{"formula": "Cs2K2BeBi2", "sg": "#160", "xc": "HSE", "ρ [g/cc]": 3.760, "mean nearest-neighbour distance [Å]": 3.153, "a-axis lattice constant [Å]": 6.304, "lattice parameter c [Å]": 29.67, "mean nearest-neighbour (NN) distance of cesium for a coordination number of 11 [Å]": 4.160, "mean nearest-neighbour (NN) distance of potassium for a coordination number of 11 [Å]": 4.168}